Calculated properties

- c-BN, carbon–hydrogen defect pair (C$_{B}$–H$_{i}$), charge +1, spin 1/2, about C3v symmetry, nucleus: B with 4 N at 1.53 to 1.57 Å, 3.0 Å from the atom with the most spin, mean of 3 alike: HSE06 hybrid DFT (remark: in a test radical the isotropic part was over 25% off the all-electron value) a$_{iso}$(¹¹B) -6.34 MHz, axial part b of the boron-11 hyperfine tensor (where A∥ = a + 2b) 1.14 MHz